First-principles data

Formula  Space group  Case  Method  Result
Ge3SiO8  #47  temperature: 300  DFT-r2SCAN  lattice thermal conductivity in its best direction at 300 K by the Boltzmann equation in r2SCAN 52.62 W/(m K); mean lattice thermal conductivity with one isotope of each element at 300 K by the Boltzmann equation in r2SCAN 40.66 W/(m K); share of the heat-carrying phonons' scattering that is by four-phonon collisions at 300 K by the Boltzmann equation in r2SCAN 2.5 %; free path beyond which half of the heat is carried at 300 K by the Boltzmann equation in r2SCAN 60.7 nm; lattice thermal conductivity along a at 300 K by the Boltzmann equation in r2SCAN 29.89 W/(m K); lattice thermal conductivity along b at 300 K by the Boltzmann equation in r2SCAN 33.88 W/(m K)
Cs2TlAs7  P212121  temperature: 300  r2SCAN+rVV10  lattice thermal conductivity in its best direction at 300 K by the Boltzmann equation in r2SCAN 0.22 W/(m K); mean lattice thermal conductivity with one isotope of each element at 300 K by the Boltzmann equation in r2SCAN 0.20 W/(m K); share of the heat-carrying phonons' scattering that is by four-phonon collisions at 300 K by the Boltzmann equation in r2SCAN 14.0 %; free path beyond which half of the heat is carried at 300 K by the Boltzmann equation in r2SCAN 8.7 nm; lattice thermal conductivity along a at 300 K by the Boltzmann equation in r2SCAN 0.22 W/(m K); lattice thermal conductivity along b at 300 K by the Boltzmann equation in r2SCAN 0.20 W/(m K)
zinc-blende beryllium selenide  -  temperature: 300  r2SCAN+rVV10  lattice thermal conductivity in its best direction at 300 K by the Boltzmann equation in r2SCAN 105.37 W/(m K); mean lattice thermal conductivity with one isotope of each element at 300 K by the Boltzmann equation in r2SCAN 257.00 W/(m K); share of the heat-carrying phonons' scattering that is by four-phonon collisions at 300 K by the Boltzmann equation in r2SCAN 8.0 %; free path beyond which half of the heat is carried at 300 K by the Boltzmann equation in r2SCAN 131.4 nm; lattice thermal conductivity along a at 300 K by the Boltzmann equation in r2SCAN 105.37 W/(m K); lattice thermal conductivity along b at 300 K by the Boltzmann equation in r2SCAN 105.37 W/(m K)
ZrSnO4  P2/c  -  DFT-r2SCAN  lattice thermal conductivity in its best direction at 300 K by the Boltzmann equation in r2SCAN 14.43 W/(m K)
RbPaO3  #221  temperature: 300  DFT-r2SCAN  lattice thermal conductivity in its best direction at 300 K by the Boltzmann equation in r2SCAN 7.98 W/(m K); mean lattice thermal conductivity with one isotope of each element at 300 K by the Boltzmann equation in r2SCAN 8.01 W/(m K); share of the heat-carrying phonons' scattering that is by four-phonon collisions at 300 K by the Boltzmann equation in r2SCAN 13.7 %; free path beyond which half of the heat is carried at 300 K by the Boltzmann equation in r2SCAN 15.2 nm; lattice thermal conductivity along a at 300 K by the Boltzmann equation in r2SCAN 7.98 W/(m K); lattice thermal conductivity along b at 300 K by the Boltzmann equation in r2SCAN 7.98 W/(m K)
Sc4Zr3O12  P-1  temperature: 300  DFT-r2SCAN  lattice thermal conductivity in its best direction at 300 K by the Boltzmann equation in r2SCAN 4.63 W/(m K); mean lattice thermal conductivity with one isotope of each element at 300 K by the Boltzmann equation in r2SCAN 4.05 W/(m K); share of the heat-carrying phonons' scattering that is by four-phonon collisions at 300 K by the Boltzmann equation in r2SCAN 15.0 %; free path beyond which half of the heat is carried at 300 K by the Boltzmann equation in r2SCAN 27.5 nm; lattice thermal conductivity along a at 300 K by the Boltzmann equation in r2SCAN 4.04 W/(m K); lattice thermal conductivity along b at 300 K by the Boltzmann equation in r2SCAN 4.01 W/(m K)
BeZnSnGeP4  #82  temperature: 300  DFT-r2SCAN  lattice thermal conductivity in its best direction at 300 K by the Boltzmann equation in r2SCAN 28.80 W/(m K); mean lattice thermal conductivity with one isotope of each element at 300 K by the Boltzmann equation in r2SCAN 31.33 W/(m K); share of the heat-carrying phonons' scattering that is by four-phonon collisions at 300 K by the Boltzmann equation in r2SCAN 5.8 %; free path beyond which half of the heat is carried at 300 K by the Boltzmann equation in r2SCAN 388.2 nm; lattice thermal conductivity along a at 300 K by the Boltzmann equation in r2SCAN 28.80 W/(m K); lattice thermal conductivity along b at 300 K by the Boltzmann equation in r2SCAN 28.80 W/(m K)
InGa2As3  #119  temperature: 300  r2SCAN+rVV10  lattice thermal conductivity in its best direction at 300 K by the Boltzmann equation in r2SCAN 22.53 W/(m K); mean lattice thermal conductivity with one isotope of each element at 300 K by the Boltzmann equation in r2SCAN 20.18 W/(m K); share of the heat-carrying phonons' scattering that is by four-phonon collisions at 300 K by the Boltzmann equation in r2SCAN 11.2 %; free path beyond which half of the heat is carried at 300 K by the Boltzmann equation in r2SCAN 187.5 nm; lattice thermal conductivity along a at 300 K by the Boltzmann equation in r2SCAN 22.53 W/(m K); lattice thermal conductivity along b at 300 K by the Boltzmann equation in r2SCAN 22.53 W/(m K)
LiZrPdIn  #216  temperature: 300  DFT-r2SCAN  lattice thermal conductivity in its best direction at 300 K by the Boltzmann equation in r2SCAN 9.94 W/(m K); mean lattice thermal conductivity with one isotope of each element at 300 K by the Boltzmann equation in r2SCAN 10.51 W/(m K); share of the heat-carrying phonons' scattering that is by four-phonon collisions at 300 K by the Boltzmann equation in r2SCAN 12.7 %; free path beyond which half of the heat is carried at 300 K by the Boltzmann equation in r2SCAN 41.1 nm; lattice thermal conductivity along a at 300 K by the Boltzmann equation in r2SCAN 9.94 W/(m K); lattice thermal conductivity along b at 300 K by the Boltzmann equation in r2SCAN 9.94 W/(m K)
LaCo4Sn3Sb9  #146  temperature: 300  r2SCAN+rVV10  lattice thermal conductivity in its best direction at 300 K by the Boltzmann equation in r2SCAN 4.36 W/(m K); mean lattice thermal conductivity with one isotope of each element at 300 K by the Boltzmann equation in r2SCAN 4.09 W/(m K); share of the heat-carrying phonons' scattering that is by four-phonon collisions at 300 K by the Boltzmann equation in r2SCAN 8.0 %; free path beyond which half of the heat is carried at 300 K by the Boltzmann equation in r2SCAN 61.0 nm; lattice thermal conductivity along a at 300 K by the Boltzmann equation in r2SCAN 3.91 W/(m K); lattice thermal conductivity along b at 300 K by the Boltzmann equation in r2SCAN 3.91 W/(m K)
hexagonal antiperovskite Ba3SbN  -  temperature: 300  r2SCAN+rVV10  lattice thermal conductivity in its best direction at 300 K by the Boltzmann equation in r2SCAN 2.63 W/(m K); mean lattice thermal conductivity with one isotope of each element at 300 K by the Boltzmann equation in r2SCAN 1.46 W/(m K); share of the heat-carrying phonons' scattering that is by four-phonon collisions at 300 K by the Boltzmann equation in r2SCAN 13.6 %; free path beyond which half of the heat is carried at 300 K by the Boltzmann equation in r2SCAN 6.6 nm; lattice thermal conductivity along a at 300 K by the Boltzmann equation in r2SCAN 0.87 W/(m K); lattice thermal conductivity along b at 300 K by the Boltzmann equation in r2SCAN 0.87 W/(m K)
Sc2SeS2  Immm  temperature: 300, grain: 20  r2SCAN+rVV10  lattice thermal conductivity in its best direction at 300 K by the Boltzmann equation in r2SCAN 12.87 W/(m K); mean lattice thermal conductivity with one isotope of each element at 300 K by the Boltzmann equation in r2SCAN 10.51 W/(m K); share of the heat-carrying phonons' scattering that is by four-phonon collisions at 300 K by the Boltzmann equation in r2SCAN 14.5 %; free path beyond which half of the heat is carried at 300 K by the Boltzmann equation in r2SCAN 34.0 nm; lattice thermal conductivity along a at 300 K by the Boltzmann equation in r2SCAN 12.87 W/(m K); lattice thermal conductivity along b at 300 K by the Boltzmann equation in r2SCAN 10.54 W/(m K)